First-principles data

With HSE, we obtain for TaWSi2C4 (space group P3m1) a formation energy per atom of 0.11 eV atom⁻¹.

With RPA@r2SCAN, we obtain for NbIr₂Cu (space group P4/mmm) a formation energy per atom of -0.36 eV atom⁻¹.